Computed values

1. Ba2ZrSe4 (I4/mmm, no. 139): r2SCAN+rVV10 and r2SCAN Fröhlich α (electrons) 1.58, polaronic binding energy of a conduction electron 36 meV, effective mass of the electron polaron 0.40 m_e, Fröhlich α (holes) 2.72, hole polaron binding energy 63 meV, m_pol (holes) 1.7 m_e
2. KBa2P5O15 (Pc, no. 7): r2SCAN Fröhlich α (electrons) 3.68, polaronic binding energy of a conduction electron 169 meV, effective mass of the electron polaron 1.2 m_e, Fröhlich α (holes) 18.2, average energy of the polar longitudinal-optic modes 43 meV
3. Ca2ZnWN4 (Pmn21): r2SCAN Fröhlich α (electrons) 2.37, polaronic binding energy of a conduction electron 144 meV, effective mass of the electron polaron 3.2 m_e, Fröhlich α (holes) 3.23, hole polaron binding energy 199 meV, average energy of the polar longitudinal-optic modes 59 meV
4. Ba2La2O5 (Pnma, no. 62): r2SCAN Fröhlich α (electrons) 2.77, polaronic binding energy of a conduction electron 148 meV, effective mass of the electron polaron 1.0 m_e, average energy of the polar longitudinal-optic modes 51 meV
5. Ba2MgF6 (I4/mmm): r2SCAN Fröhlich α (electrons) 5.34, polaronic binding energy of a conduction electron 225 meV, effective mass of the electron polaron 3.3 m_e, average energy of the polar longitudinal-optic modes 39 meV
6. Rb2In2B2P4O16(OH)2 (P-1, no. 2): r2SCAN Fröhlich α (electrons) 2.73, polaronic binding energy of a conduction electron 177 meV, effective mass of the electron polaron 1.1 m_e, average energy of the polar longitudinal-optic modes 62 meV
7. WMo2Te6 (P3m1, no. 156): r2SCAN+rVV10 and r2SCAN Fröhlich α (electrons) 0.067, polaronic binding energy of a conduction electron 2.0 meV, effective mass of the electron polaron 0.58 m_e, average energy of the polar longitudinal-optic modes 30 meV
8. Ba2Ca2SbAsO (I4mm): r2SCAN+rVV10 and r2SCAN Fröhlich α (electrons) 0.936, polaronic binding energy of a conduction electron 24 meV, effective mass of the electron polaron 0.25 m_e, Fröhlich α (holes) 1.15, hole polaron binding energy 30 meV, m_pol (holes) 0.40 m_e